Crystal & Space group & System & Method & Result & observed \\
\hline
tetragonal Co9Nb2Ta & P4/mmm & neutral Vac_Nb center, supercell of 48 atoms & DFT (r2SCAN) & DOS near EF (about ±0.4 eV) 0.681 states/eV per atom; spin polarization near EF -74.05 %; total magnetic moment per cell 26.61 μ_B; highest spin moment of any atom 1.419 μ_B & - \\
wurtzite magnesium selenide & P63mc & Ag_Mg center, 1 of 24 replaced & DFT (r2SCAN) & total magnetic moment per cell 1 μ_B; highest spin moment of any atom 0.283 μ_B & - \\
HfSe4 & P4/mcc & - & DFT-PBEsol & formation energy per atom -0.8 eV/atom & - \\
orthorhombic InGa2NiLu3Ge2 & Amm2 & - & PET-OMat-S (machine-learned potential) & volume per atom 19 Å^3/atom & - \\
orthorhombic MoWC2 & Imm2 & (100) surface, 4.3 Å thick film & DFT-PBEsol & calculated VBM–CBM gap 0.0 eV & bulk MoWC2 (hexagonal, P-6m2): band gap 0 eV (a metal, no gap) \\
tetragonal Al2RhNb & P4/mmm & - & DFT (r2SCAN) & calculated VBM–CBM gap 0.0 eV & - \\
cubic AlCa3O & Pm-3m & - & DFT (LDA) & DOS near EF (about ±0.4 eV) 0.587 states/eV per atom & - \\
monoclinic Au3O4 & P21/c & (001) surface, 8.1 Å thick film & r2SCAN+rVV10 & DOS near EF (about ±0.2 eV) 0.859 states/eV per atom & - \\
monoclinic Y4AsP2Se & P2/m & Te_Se center, 1 of 4 replaced & r2SCAN+SOC & DOS near EF (about ±0.4 eV) 0.228 states/eV per atom & - \\
MnCoGa & I4mm & (110) surface, 6.3 Å film & DFT-PBEsol & mean nearest-neighbour distance 2.408 Å; film thickness measured between the outermost atomic centers 4.578 Å; min. internuclear distance 2.319 Å & - \\
hexagonal Cu3Ca2Ge & P63/mmc & (10-10) surface, 4.6 Å thick film & DFT (r2SCAN) & calculated VBM–CBM gap 0.0 eV & - \\
orthorhombic indium sulfide & Imm2 & (100) surface, 11.8 Å thick film & hybrid DFT (HSE06) & calculated VBM–CBM gap 2.8 eV & bulk In2S3 (I41/amd): band gap 2.1 eV \\